DFT results

| formula | theory | remark | result |
|---|---|---|---|
| Al0.125Ga0.875As0.5625Sb0.4375/In0.1875Ga0.8125As0.625Sb0.375 (substrate: InP(001)) | HSE06 with spin–orbit coupling | - | electron barrier from the first layer into the second -0.225 eV; hole barrier from the first layer into the second -0.067 eV; calculated first layer's gap 0.843 eV; calculated second layer's gap 0.552 eV |
| In0.75Ga0.25As0.6875P0.3125/In0.5625Al0.0625Ga0.375As on InP(001) | HSE06 with spin–orbit coupling | - | electron barrier from the first layer into the second 0.002 eV; hole barrier from the first layer into the second -0.067 eV; calculated first layer's gap 0.756 eV; calculated second layer's gap 0.691 eV |
| AlSb/In0.5Ga0.5As0.5Sb0.5 (substrate: AlSb(110)) | HSE06 with spin–orbit coupling | - | electron barrier from the first layer into the second -1.141 eV; hole barrier from the first layer into the second -0.220 eV; calculated first layer's gap 1.543 eV; calculated second layer's gap 0.181 eV |
| GaP/In0.3125Ga0.6875As0.25P0.75 (substrate: GaP(001)) | HSE06 with spin–orbit coupling | - | electron barrier from the first layer into the second -0.100 eV; hole barrier from the first layer into the second -0.364 eV; calculated first layer's gap 2.218 eV; calculated second layer's gap 1.754 eV |
| AlP/In0.25Ga0.75P on GaAs(110) | HSE06 with spin–orbit coupling | - | electron barrier from the first layer into the second 0.345 eV; hole barrier from the first layer into the second -0.495 eV; calculated first layer's gap 2.049 eV; calculated second layer's gap 1.899 eV |
| CdS0.625Te0.375/CdS0.5625Se0.4375 on ZnTe(001) | HSE06 with spin–orbit coupling | - | electron barrier from the first layer into the second -0.148 eV; hole barrier from the first layer into the second 0.515 eV; calculated first layer's gap 1.284 eV; calculated second layer's gap 1.652 eV |
| NaNbO3/LaScO3 (substrate: KNbO3(001)) | a dielectric-dependent hybrid with spin–orbit coupling | this method failed a lab check: barrier for electrons | electron barrier from the first layer into the second 3.037 eV |
| β-AlGaO3/β-Al0.25Ga1.75O3 on β-AlGaO3(−201) | a dielectric-dependent hybrid with spin–orbit coupling | - | electron barrier from the first layer into the second -0.676 eV; calculated first layer's gap 6.335 eV; calculated second layer's gap 5.458 eV |
| β-(AlxGa1−x)2O3 (x = 0.25)/β-(AlxGa1−x)2O3 (x = 0.375) (substrate: β-Al1.25In0.25Ga0.5O3(001)) | a dielectric-dependent hybrid with spin–orbit coupling | - | electron barrier from the first layer into the second 0.235 eV; calculated first layer's gap 5.545 eV; calculated second layer's gap 5.865 eV |
| HgxCd1−xS (x = 0.625)/HgxMg1−xS (x = 0.4375) (substrate: InP(001)) | HSE06 with spin–orbit coupling | - | electron barrier from the first layer into the second 0.794 eV; hole barrier from the first layer into the second 0.419 eV; calculated first layer's gap 0.926 eV; calculated second layer's gap 2.139 eV |
| β-(InxGa1−x)2O3 (x = 0.125)/β-Al0.75In0.5Ga0.75O3 (substrate: β-Ga2O3(−201)) | a dielectric-dependent hybrid with spin–orbit coupling | - | electron barrier from the first layer into the second 0.247 eV; calculated first layer's gap 4.871 eV; calculated second layer's gap 4.969 eV |
| HgxCd1−xS (x = 0.0625)/Hg0.375Mg0.625S0.8125Te0.1875 (substrate: Hg0.0625Cd0.9375S(001)) | HSE06 with spin–orbit coupling | - | electron barrier from the first layer into the second 0.221 eV; hole barrier from the first layer into the second -0.379 eV; calculated first layer's gap 1.976 eV; calculated second layer's gap 1.818 eV |
| AlAs1−xPx (x = 0.125)/InxGa1−xP (x = 0.5) (substrate: GaAs(001)) | HSE06 with spin–orbit coupling | - | electron barrier from the first layer into the second 0.100 eV; hole barrier from the first layer into the second -0.134 eV; calculated first layer's gap 1.974 eV; calculated second layer's gap 1.940 eV |
| Mg0.375Zn0.625O/ZnO on In0.3125Al0.6875N(0001) | HSE06 with spin–orbit coupling | - | electron barrier from the first layer into the second -0.541 eV; calculated first layer's gap 3.340 eV; calculated second layer's gap 2.475 eV |
| Si1−xGex (x = 0.28125)/Si1−xGex (x = 0.125) (substrate: Si0.75Ge0.25(001)) | HSE06 with spin–orbit coupling | - | electron barrier from the first layer into the second -0.130 eV; hole barrier from the first layer into the second 0.111 eV; calculated first layer's gap 1.016 eV; calculated second layer's gap 0.997 eV |
| β-(AlxGa1−x)2O3 (x = 0.75)/β-(AlxGa1−x)2O3 (x = 0.375) (substrate: β-Al0.75Ga1.25O3(−201)) | a dielectric-dependent hybrid with spin–orbit coupling | - | electron barrier from the first layer into the second -0.653 eV; calculated first layer's gap 6.859 eV; calculated second layer's gap 5.946 eV |
| YAlxSc1−xO3 (x = 0.5)/NaxAg1−xSbO3 (x = 0.5) (substrate: YAl0.5Sc0.5O3(001)) | a dielectric-dependent hybrid with spin–orbit coupling | this method failed a lab check: barrier for electrons | electron barrier from the first layer into the second -4.608 eV |
| Si1−xGex (x = 0.3125)/Si (substrate: Si(001)) | HSE06 with spin–orbit coupling | - | electron barrier from the first layer into the second -0.099 eV; hole barrier from the first layer into the second 0.326 eV; calculated first layer's gap 0.896 eV; calculated second layer's gap 1.123 eV |
| MgS/Al0.625Ga0.375As on Ge(110) | HSE06 with spin–orbit coupling | this method failed a lab check: barrier for electrons | electron barrier from the first layer into the second -0.125 eV |
| Al0.4375Ga0.5625N/In0.0625Ga0.9375N on GaN(0001) | HSE06 with spin–orbit coupling | - | electron barrier from the first layer into the second -0.667 eV; calculated first layer's gap 4.003 eV; calculated second layer's gap 2.962 eV |
| In0.3125Ga0.6875As0.75P0.25/Ge (substrate: GaAs(110)) | HSE06 with spin–orbit coupling | this method failed a lab check: barrier for electrons | electron barrier from the first layer into the second 0.051 eV |
| In0.125Al0.1875Ga0.6875N/GaN on GaN(0001) | HSE06 with spin–orbit coupling | - | electron barrier from the first layer into the second 0.161 eV; calculated first layer's gap 2.942 eV; calculated second layer's gap 3.223 eV |
| AlxGa1−xP (x = 0.875)/AlxGa1−xP (x = 0.5625) (substrate: AlP(001)) | HSE06 with spin–orbit coupling | - | electron barrier from the first layer into the second 0.166 eV; hole barrier from the first layer into the second -0.192 eV; calculated first layer's gap 2.240 eV; calculated second layer's gap 2.214 eV |
| SrHfO3/BaHf0.75Ti0.25O3 on BaHf0.75Ti0.25O3(001) | a dielectric-dependent hybrid with spin–orbit coupling | this method failed a lab check: barrier for electrons | electron barrier from the first layer into the second -1.670 eV |
| CdxMg1−xTe (x = 0.1875)/CdTe (substrate: CdTe(001)) | HSE06 with spin–orbit coupling | - | electron barrier from the first layer into the second -0.757 eV; hole barrier from the first layer into the second -0.519 eV; calculated first layer's gap 2.543 eV; calculated second layer's gap 1.266 eV |
| β-Al1.25In0.25Ga0.5O3/β-Al0.25In0.25Ga1.5O3 (substrate: β-Al1.25In0.25Ga0.5O3(001)) | a dielectric-dependent hybrid with spin–orbit coupling | - | electron barrier from the first layer into the second -0.692 eV; calculated first layer's gap 5.997 eV; calculated second layer's gap 5.111 eV |
| Al0.375Ga0.625As/In0.125Al0.125Ga0.75As0.8125P0.1875 on GaAs(001) | HSE06 with spin–orbit coupling | - | electron barrier from the first layer into the second -0.236 eV; hole barrier from the first layer into the second -0.100 eV; calculated first layer's gap 1.812 eV; calculated second layer's gap 1.477 eV |
| Si/Si1−xGex (x = 0.34375) (substrate: Si0.75Ge0.25(001)) | HSE06 with spin–orbit coupling | - | electron barrier from the first layer into the second 0.271 eV; hole barrier from the first layer into the second -0.236 eV; calculated first layer's gap 0.961 eV; calculated second layer's gap 0.996 eV |
| AlxGa1−xP (x = 0.125)/AlxGa1−xP (x = 0.25) (substrate: GaP(001)) | HSE06 with spin–orbit coupling | - | electron barrier from the first layer into the second -0.077 eV; hole barrier from the first layer into the second 0.073 eV; calculated first layer's gap 2.230 eV; calculated second layer's gap 2.226 eV |
| AlP/ZnS1−xSex (x = 0.0625) (substrate: AlP(110)) | HSE06 with spin–orbit coupling | this method failed a lab check: barrier for electrons | electron barrier from the first layer into the second 0.311 eV |
| LaScO3/YGaxLu1−xO3 (x = 0.25) (substrate: YGa0.25Lu0.75O3(001)) | a dielectric-dependent hybrid with spin–orbit coupling | this method failed a lab check: barrier for electrons | electron barrier from the first layer into the second 0.066 eV |
| AlxGa1−xSb (x = 0.1875)/InAs (substrate: Al0.1875Ga0.8125Sb(001)) | HSE06 with spin–orbit coupling | - | electron barrier from the first layer into the second -1.016 eV; hole barrier from the first layer into the second 0.469 eV; calculated first layer's gap 0.791 eV; calculated second layer's gap 0.244 eV |